Calculated properties

isolated system of one neutral boron atom and one neutral chlorine atom, lowest electronic state found, classical scattering, repulsive part of the potential, vs. center-of-mass energy; scalar-relativistic r2SCAN (remark: not checked against measurements); σ<sub>MT</sub>(E = 100 eV): 1.97 Å²; σ<sub>MT</sub>(E = 300 eV): 0.958 Å²; σ<sub>MT</sub>(E = 1000 eV): 0.378 Å²; σ<sub>MT</sub>(E = 3000 eV): 0.137 Å²
free-standing (-111) slab of monoclinic (P21/c) ZrO<sub>2</sub> with 6 cation layers, after adsorption of 2 H<sub>2</sub>O per 44 Å² on each of the two surfaces; one-shot HSE06 on r2SCAN+rVV10 orbitals and geometries (remark: not checked against measurements; sensitive to the arrangement of H; the k-mesh can miss a band edge); energy from the valence band maximum to the vacuum level (average of both surfaces): 7.34 eV; χ (mean of both faces): 1.98 eV; calculated band gap E<sub>g</sub> (counting any surface states): 5.37 eV
the gas-phase reaction CoCp(C2H4)2 → Co(C2H4)2 + Cp; PBE0-D3(BJ); d<sub>min</sub>(Co-C) to the leaving ligand in the reactant: 2.058 Å; longest Co-C(leaving ligand) distance in the reactant geometry: 2.092 Å; total Wiberg-Mayer bond order to the dissociating ligand: 1.16; net Bader charge on the leaving group in the reactant: -0.27 e; electronic dissociation energy with fragments kept at their geometries in the reactant: 412 kJ/mol
TaMoN in P4/nmm, r²SCAN geometry; LAK + Boltzmann transport with a constant mean free path (remark: not checked against measurements; the lattice has imaginary phonons at 295 K in one or more functionals); Δρ<sub>⊥</sub>/ρ<sub>0</sub> (orbital, averaged over three axes, Bλ = 100 T·nm): 1.3 %; Δρ<sub>⊥</sub>/ρ<sub>0</sub> (orbital, averaged over three axes, Bλ = 1000 T·nm): 35 %; longitudinal orbital MR (three-axis average, field × mean free path = 100 T nm): 0.57 %; longitudinal orbital MR (three-axis average, field × mean free path = 1000 T nm): 6.0 %